Computed values

We ran HSE06 on N on O's site next to Sr on Zr's site in monoclinic ZrO2 (P21/c) (in its lowest form at each charge) (remark: not checked against measurements) and found that its lowest of the three principal elastic dipole components, charge +3, Fermi level pinned to the VBM (positive = lattice dilation) is 12.1 eV, its elastic dipole tensor, middle principal component, q = +3, EF at VBM, positive if the defect expands the lattice is 21.6 eV and its elastic dipole tensor, max. principal value (q = +3, EF at VBM, > 0 for expansion) is 24.5 eV.
We ran rev-vdW-DF2 on cyclo[CH2CHCHCH2CHCHCHCH]* → cyclo[CCH2CHCHCHCHCH2CH]* + H* on Al/Cu-terminated θ-CuAl2(101) (remark: not checked against measurements; the surface itself rearranges) and found that its reaction energy with each species adsorbed separately is -0.01 eV.
When the gas-phase dissociation Ti(CH2Ph)Cl3⁺ → TiCl3⁺ + CH2Ph is calculated with ωB97M-V//ωB97X-D3(BJ) (remark: not checked against measurements), the dissociation energy (T = 0 K) is 2.68 eV.
We ran r2SCAN+rVV10 on the removal of one surface atom as CCl2(g) on diamond(111), with one H on each top C atom, after replacing 9.1 H per nm² by Cl (0.88 nm² supercell) (remark: not checked against measurements; an upper bound) and found that its removal energy at the easiest site found, with any ligands taken from the surface is 7.28 eV.